Calculated properties

V at an Ru site in a-Ru46W28N26, site average by PBEsol on r²SCAN geometries (remark: not checked against measurements; a learned potential made the glass; other atoms move most in some hops; some hops don't start from their lowest state; some hops differ from the host atom's; only 2 sites gave a value; sites were chosen for an easy hop of the host's atom) => vacancy-mechanism activation energy referenced to Ru self-diffusion, ΔE_m − E_b with E_b positive for attraction -0.59 eV